Computed values

Pd4Ag5 in Immm by PBEsol (remark: without LO-TO splitting) -> highest-frequency Γ mode without LO–TO splitting 187 cm-1
Al5H9 in I4mm by HSE06+D3(BJ) -> theoretical direct band gap 3.217 eV, optical transition energy (median) 5.571 eV
TiSi2-type TiGe2, biaxial ε_∥ = +1%, (010) plane by mBEEF -> average DOS within approximately ±0.2 eV of the Fermi level 0.358 states/eV per atom
C16H11BrO in P21/c by HSE06+D3 -> theoretical band gap E_g 2.70 eV